Computed values

detailed balance with unit sticking on RPBE//rev-vdW-DF2 predicts that Al(CH3CH(CH2)CH3)Cl2 fragment on the aluminum/Rh-terminated RhAl(110) surface (remark: the same calculation in rev-vdW-DF2 missed its lab check on binding energies) has a log10 of the desorption rate constant in s⁻¹ (200 °C) of 11.7, a log10 of the desorption rate constant in s⁻¹ (300 °C) of 12.8 and a log10 of the desorption rate constant in s⁻¹ (400 °C) of 13.5. detailed balance with unit sticking on rev-vdW-DF2 predicts that AlH2F adsorbed on the Ru(0001) surface (remark: this method missed its lab check on binding energies) has a log10 of the desorption rate constant in s⁻¹ (200 °C) of -20.0, a log10 of the desorption rate constant in s⁻¹ (300 °C) of -13.7 and a log10 of the desorption rate constant in s⁻¹ (400 °C) of -9.2. detailed balance with unit sticking on rev-vdW-DF2 gives CH2F2 adsorbed on the Rh(111) surface (remark: this method missed its lab check on binding energies) a log10 of the desorption rate constant in s⁻¹ (200 °C) of 12.9, a log10 of the desorption rate constant in s⁻¹ (300 °C) of 13.1 and a log10 of the desorption rate constant in s⁻¹ (400 °C) of 13.2. detailed balance with unit sticking on rev-vdW-DF2 gives Co(CO)4 adsorbed on the Co(0001) surface (remark: this method missed its lab check on binding energies; a ligand is bound by another atom than usual) a log10 of the desorption rate constant in s⁻¹ (200 °C) of -18.9, a log10 of the desorption rate constant in s⁻¹ (300 °C) of -12.1 and a log10 of the desorption rate constant in s⁻¹ (400 °C) of -7.4.